titanium aluminum nitride Ti2AlN (space group P63/mmc), under uniaxial strain of +2% in the [1-100] direction, other dimensions fixed / MACE-MPA-0 (machine-learned potential) (remark: without LO-TO splitting) / ω_max(Γ) 505 cm-1